Simulation summary

## Mn₂AlO₆ in P3̄1m, #162
r2SCAN+U results
absorption of a small sphere in water (400 to 700 nm): 5.7 μm²/μm³
absorption of a small sphere in water (700 to 1350 nm): 6.5 μm²/μm³